Calculated properties

| Crystal | Case | Functional | Remark | Free energy of activation ΔG_act (25 °C, max. rise from reactants or any prior minimum) [kJ mol⁻¹] | log10 of the pseudo-first-order Eyring rate constant per bond in s⁻¹ at 25 °C and 1 mol/L etchant |
|---|---|---|---|---|---|
| aqueous scission of the Si-Si bond in SiHF-Si by water, assisted by H₃PO₄, on the edge of a 10-atom silicon cage terminated with H, a cluster model of Si (100) | extra explicit waters: 3, etchant: 1 M, mechanism: associative | r²SCAN-D4/SMD//B3LYP-D4 | this method missed its lab check | 81.2 | -1.4 |
| aqueous-phase scission of the aluminum–nitrogen bond in AlF₂(H₂O)-NHAl(OH)₂(H₂O) (a molecular model for AlN) by H₃PO₄ | explicit solvation by 3 further H2O, 1 mol dm⁻³ etchant, mechanism in which the metal first coordinates the new ligand | PBE0-D3(BJ)/SMD//B3LYP-D4 | this method missed its lab check; rough, as its top isn't a saddle; the metal has fewer neighbors than in many solids, so may react far more easily than its film; the metal may hold too few waters; ωB97M-V's barriers on metals are below measured ones; forms with a further bridge, which can be much lower, were left out | 53.7 | 3.4 |
| OH⁻-induced splitting of Al(OH)F(H₂O)-NHAl(OH)₂(H₂O) (AlN model cluster) at its Al–N bond under aqueous conditions | hydrolysis in 1 M etchant with 3 extra explicit solvent waters | ωB97M-V/C-PCM//B3LYP-D4 | this method missed its lab check; the metal has fewer neighbors than in many solids, so may react far more easily than its film; the metal may hold too few waters; ωB97M-V's barriers on metals are below measured ones; forms with a further bridge, which can be much lower, were left out | 35.0 | 6.7 |
| aqueous cleavage of the Si-H bond of Si(OSiH3)(SiH3)2-H (a cluster model of silicon's native oxide) by acid hydrolysis with H3O⁺ | 1 M etchant, +3 explicit H2O, direct reaction, no adduct formed | r²SCAN-D4/SMD//B3LYP-D4 | this method missed its lab check; a structure keeps a stray imaginary mode; probably too high, as the hydronium must stay beside the bond | 111.7 | -6.8 |